{"formula": "InP(100)/TiAl3 interface", "xc": "r2SCAN with HSE06 band edges", "remark": "this method failed its lab check", "Schottky barrier to the conduction band [eV]": 0.32, "Schottky barrier to the valence band [eV]": 1.02}